Calculated properties

r²SCAN predicts that CaMgPd2Ge2 (space group P-3m1) has an elastic constant (C11) of 170 GPa, an elastic constant (C12) of 74.8 GPa, an elastic constant (C13) of 38.5 GPa, an elastic constant (C33) of 105 GPa, an elastic constant (C44) of 27.8 GPa and an elastic constant (C14) of 15.1 GPa.